Calculated properties

| formula | space group | case | method | shear modulus G [GPa] | E [GPa] | expt. |
|---|---|---|---|---|---|---|
| Cu3KO4 | P4/mmm | - | r²SCAN+rVV10 | 30 | 79 | - |
| MnWP | Pnma | - | r2SCAN meta-GGA | 110 | 284 | - |
| WOsB | C2/m | - | r2SCAN meta-GGA | 187.4 | 479 | - |
| Ni3CoGe3Sb | Pm | - | r2SCAN meta-GGA | 62 | 162 | - |
| CaC2-type LuC2 | - | - | r2SCAN meta-GGA | 51 | 135 | - |
| SiO2 | C2221 | - | r2SCAN meta-GGA | 28 | 57 | SiO2 (amorphous, fused silica): Young's modulus 72.4 GPa (298 K); SiO2 (amorphous, vitreous silica): shear modulus 31.3 GPa |
| Ru2GaAl3 | C2 | - | r2SCAN meta-GGA | 111.7 | 279 | - |
| Ru4Ti2GeSi | P4/mmm | - | r2SCAN meta-GGA | 141 | 357 | - |
| Tl2CdC6Se2 | P63mc | - | r²SCAN+rVV10 | 33.7 | 85.1 | - |
| CrLuB4 | Cmmm | - | r2SCAN meta-GGA | 217.3 | 486 | - |
| Re2W4C5 | R-3m | - | r2SCAN meta-GGA | 278 | 679 | - |
| OsB | P63/mmc | - | r2SCAN meta-GGA | 159 | 416 | - |
| AuBaP | P-6m2 | - | r2SCAN meta-GGA | 37 | 93 | - |
| T2 phase W5SiB2 | - | - | DFT (PBE) | 147 | 381 | - |
| TaTi4P5 | P-6m2 | - | r2SCAN meta-GGA | 104 | 255 | - |
| NbTiGdN4 | Cmc21 | - | r2SCAN meta-GGA | 116 | 294 | - |
| Li2CN2 | I4/mmm | - | DFT (PBE) | 16.9 | 45 | - |
| NiMg3Y3Si2 | P-62m | - | r2SCAN meta-GGA | 53 | 128 | - |
| SnRh3 | P63/mmc | - | DFT (PBE) | 74 | 198 | - |
| NaN3 | I4/mcm | - | r²SCAN+rVV10 | 23 | 57 | - |
| MgSmN2S | P4/nmm | - | r²SCAN+rVV10 | 28.9 | 71.6 | - |
| Cd4Ag2PtPd | P4mm | - | r²SCAN+rVV10 | 33.7 | 92.2 | - |
| WTiC2 | P63/mmc | - | r2SCAN meta-GGA | 232.7 | 566 | - |
| NiVP | P4/nmm | - | r2SCAN meta-GGA | 99 | 258 | - |
| Os3W4B3 | P63mc | spin-unpolarized | r2SCAN meta-GGA | 121 | 325 | - |
| CrAl3O6 | R32 | - | DFT (PBE) | 137 | 342 | - |
| MgLi2Br4 | Cmmm | - | r²SCAN+rVV10 | 16 | 40 | - |
| NiCoHf4 | I422 | - | r2SCAN meta-GGA | 31 | 86 | - |
| V6Ge2C | P-62m | - | r2SCAN meta-GGA | 113 | 284 | - |
| RuSeS | Pca21 | - | r2SCAN meta-GGA | 115 | 280 | - |
| Ga2FeSe4 | P-42c | - | r²SCAN+rVV10 | 22 | 57 | - |
| Heusler GaTiNi2 | - | - | DFT (PBE) | 49 | 133 | - |